Calculated properties

compound  symmetry  functional  distance between the nearest phosphorus and oxygen atoms [angstrom]  distance between the nearest copper and oxygen atoms [angstrom]  distance between the nearest silver and oxygen atoms [angstrom]
AgCu4P3O12  C2/c  DFT-r2SCAN  1.52  1.92  2.47